Computed values

With LAK with a full core hole on r2SCAN geometries, we obtain for an O atom (neighbours Ga at 1.89 Å (which has 5 O), Zn at 2.11 Å (5 O), In at 2.13 Å (6 O), In at 2.25 Å (6 O)) in a-InGaZnO4 cooled at a rate of 3 × 10¹² K/s (undefected host, quenched structure no. 8, broadening width 1 eV, energies corrected to reproduce the experimental peak in ZnO) (remark: such values missed their lab check; a learned potential made the glass) an onset of the O K-edge absorption (where the cross-section reaches 0.25 Mb) of 532.35 eV, a centroid of the O K-edge absorption (over 528 to 548 eV) of 538.51 eV, a peak energy of the O K-edge absorption (1st of 3 peaks) of 533.9 eV, a peak energy of the O K-edge absorption (2nd of 3 peaks) of 537.6 eV and a peak energy of the O K-edge absorption (3rd of 3 peaks) of 540.6 eV.